Computed values

CaGa2O4 in P21/c by r²SCAN => one-dimensional rms displacement of Ca atoms at 0 K 0.051 Å, one-dimensional rms displacement of Ga atoms at 0 K 0.038 Å, one-dimensional rms displacement of O atoms at 0 K 0.060 Å
monoclinic CuCr3(PO4)4 in Pm by r2SCAN+U => one-dimensional rms displacement of Cu atoms at 0 K 0.039 Å, one-dimensional rms displacement of Cr atoms at 0 K 0.037 Å, one-dimensional rms displacement of P atoms at 0 K 0.039 Å, one-dimensional rms displacement of O atoms at 0 K 0.054 Å
AgCuS in Cmcm by r²SCAN => one-dimensional rms displacement of Ag atoms at 0 K 0.058 Å, one-dimensional rms displacement of Cu atoms at 0 K 0.054 Å, one-dimensional rms displacement of S atoms at 0 K 0.054 Å